{"formula": "palladium silver sulfide (Pd5AgS)", "sg": "P4/mmm", "xc": "DFT (r2SCAN)", "shear modulus [GPa]": 40.6, "Young's modulus [GPa]": 112, "Poisson's ratio (μ)": 0.38, "ρ_calc [g/cm3]": 10.3, "incompressibility K [GPa]": 155, "elastic anisotropy (universal index)": 1.1}
{"formula": "lanthanum technetium carbide (LaTc2C2)", "sg": "Fddd", "xc": "DFT (r2SCAN)", "free-carrier plasma energy without interband screening [eV]": 2.63, "smallest principal Drude plasma energy ħω_p [eV]": 2.19, "lowest plasmon frequency [eV]": 14.65, "fraction of incident sunlight absorbed by an opaque specimen [%]": 48, "daylight transmission at 10 nm thickness [%]": 28, "width of the hyperbolic frequency range [eV]": 0.00}
{"formula": "SnCs4SiSe6", "sg": "Cm", "xc": "r2SCAN+rVV10", "me* along b [m0]": 1.2, "effective electron mass along c* [m0]": 1.4, "electron effective mass along [100] [m0]": 4.4}
{"formula": "CsNpS2O8", "sg": "P21/c", "xc": "DFT (r2SCAN)", "minimum S–O interatomic distance [Å]": 1.47, "minimum Np–O interatomic distance [Å]": 2.46, "minimum Cs–O interatomic distance [Å]": 3.13}
{"formula": "Sc2Fe3Si", "sg": "P63/mmc", "xc": "DFT (r2SCAN)", "remark": "metallic, and in good metals electrons carry most of the heat", "electronic thermal conductivity at 300 K from the Wiedemann–Franz law (PBEsol) [W/mK]": 11, "B/G ratio": 1.41, "vl [km s⁻¹]": 6.71, "transverse acoustic velocity [km s⁻¹]": 4.05, "Debye velocity [km s⁻¹]": 4.48, "θD [K]": 547, "κph,min [W/mK]": 1.4}
{"formula": "CaCu(SeO3)2 (calcium copper selenite)", "sg": "C2/c", "xc": "r2SCAN shifted to the HSE06 gap", "refractive index at 589 nm in a direction 37° from the a axis": 1.74, "refractive index (589 nm, 36° from c)": 1.92, "RI at 589 nm (along b)": 1.96}
{"formula": "lanthanum gold aluminum germanide (La2AuAl6Ge4)", "sg": "R-3m", "xc": "DFT (r2SCAN)", "La 5d orbital occupancy per atom": 2.1, "DOS-weighted average of E − EF over occupied La 5d states [eV]": -2.85, "La 4f orbital occupancy per atom": 0.2, "DOS-weighted average of E − EF over occupied La 4f states [eV]": -2.00, "Au 5d orbital occupancy per atom": 9.5, "DOS-weighted average of E − EF over occupied Au 5d states [eV]": -6.82}
{"formula": "strontium gold phosphide (SrAu2P)", "sg": "I-4m2", "xc": "DFT (r2SCAN)", "absorptive part of the interband relative permittivity at 0.5 eV": 9.3, "absorptive part of the interband relative permittivity at 0.75 eV": 5.5, "absorptive part of the interband relative permittivity at 1 eV": 3.6, "absorptive part of the interband relative permittivity at 1.25 eV": 3.3, "absorptive part of the interband relative permittivity at 1.5 eV": 4.5, "absorptive part of the interband relative permittivity at 2 eV": 4.5}
{"formula": "Hf3TiFe4", "sg": "P4/mmm", "xc": "DFT (r2SCAN)", "titanium electric field gradient (Vzz) [×10²¹ V/m²]": 0.53, "Ti-site field-gradient asymmetry parameter": 0.00, "Ti NQCC (absolute value) [MHz]": 3.19, "highest NQR transition frequency for Ti [MHz]": 0.683}
{"formula": "Ti3SbN", "sg": "C2/m", "xc": "DFT (r2SCAN)", "N 2p orbital occupancy per atom": 4.1, "DOS-weighted average of E − EF over occupied N 2p states [eV]": -5.59}
{"formula": "Cu2C4N2H3SCl", "sg": "P-1", "xc": "r2SCAN+rVV10", "in-plane electron effective mass [m0]": 4.5, "DOS effective mass md* of the conduction band [m0]": 3.7, "conduction band effective density of states Nc at 300 K [cm⁻³]": 1.8e+20, "gap to the next-higher conduction band [eV]": 0.11, "hole effective mass [m0]": 5.7, "hole eff. mass (in-plane) [m0]": 4.2}
{"formula": "Na2AsS3", "sg": "C2/m", "xc": "DFT (r2SCAN)", "splitting of the top two valence bands [eV]": 0.11}
{"formula": "calcium bismuth antimonide (Ca8Bi3Sb3)", "sg": "C2", "xc": "r2SCAN+rVV10", "Sb 5p orbital occupancy per atom": 4.8, "DOS-weighted average of E − EF over occupied Sb 5p states [eV]": -1.38}
{"formula": "KNaAg2I4", "sg": "I222", "xc": "r2SCAN+rVV10", "E_above_hull [meV atom⁻¹]": 66, "atomisation energy per atom [eV/atom]": 2.64, "ρ_calc [g/cm3]": 4.51, "SOC-corrected formation energy [eV/atom]": -0.847}
{"formula": "calcium gold gallium germanide (Ca2Au3GaGe4)", "sg": "P-4m2", "xc": "DFT (r2SCAN)", "mean Bader charge on calcium atoms [e]": 1.46, "mean Bader charge on gold atoms [e]": -0.97, "mean Bader charge on gallium atoms [e]": 0.26, "mean Bader charge on germanium atoms [e]": -0.07}
{"formula": "intermetallic ScTiCoRu", "sg": "P4mm", "xc": "DFT (r2SCAN)", "maximum spin moment within an atomic sphere [Bohr magnetons]": 1.19}
{"formula": "intermetallic Zr8Co2RhCu", "sg": "C222", "xc": "DFT (r2SCAN)", "V/N [Å³/atom]": 19.0}
{"formula": "intermetallic ZrRh4Zn3", "sg": "P4/mmm", "xc": "DFT (r2SCAN)", "Zr 4d orbital occupancy per atom": 3.0, "DOS-weighted average of E − EF over occupied Zr 4d states [eV]": -2.95, "Rh 4d orbital occupancy per atom": 8.6, "DOS-weighted average of E − EF over occupied Rh 4d states [eV]": -2.26, "Zn 3d orbital occupancy per atom": 10, "DOS-weighted average of E − EF over occupied Zn 3d states [eV]": -6.84}
{"formula": "intermetallic Hf6FeGa2", "sg": "P-62m", "xc": "DFT (r2SCAN)", "logarithmic derivative of the magnetic moment with respect to volume": 5.33, "incompressibility K [GPa]": 118}
{"formula": "Tb3Pt2Ga9", "sg": "Immm", "xc": "DFT (r2SCAN)", "Ga 4p orbital occupancy per atom": 2.2, "DOS-weighted average of E − EF over occupied Ga 4p states [eV]": -3.68}
{"formula": "scandium manganese phosphide (Sc6MnP2)", "sg": "P-62m", "xc": "DFT (r2SCAN)", "position of the reflectivity dip [nm]": 440, "dip reflectance [%]": 32}
{"formula": "cerium iron germanide (CeFe2Ge2)", "sg": "I4/mmm", "xc": "DFT (r2SCAN)", "L* (CIELAB colour)": 75, "CIELAB red-green coordinate a*": 0.00, "yellowness (b*)": 7, "C*": 7}
{"formula": "intermetallic MgAg12Al6", "sg": "R-3", "xc": "DFT (r2SCAN)", "theoretical band-gap energy [eV]": 0.00}
{"formula": "rubidium strontium uranium sulfide (RbSr2US5)", "sg": "Immm", "xc": "r2SCAN+rVV10 shifted to the HSE06 gap", "theoretical absorption onset relative to the band gap [eV]": 0.17, "lowest photon energy with direct absorption coefficient α_dir ≥ 10 μm⁻¹ [eV]": 2.78, "linear absorption coefficient (direct transitions, 589 nm) [per μm]": 0.026, "η_max of an ideal 0.5 μm thick solar cell (direct transitions only) [%]": 15.8}